DFT results

Q: What does DD-PBE0 give for ordered In0.25Al0.75Sb in P-43m, cubic (at 1 GPa)?
A: The theoretical band gap is 1.2 eV.

Task: estimate the PBEsol result for CuGaC4PN3 in R3m.
Answer: elastic Debye temperature 167.4 K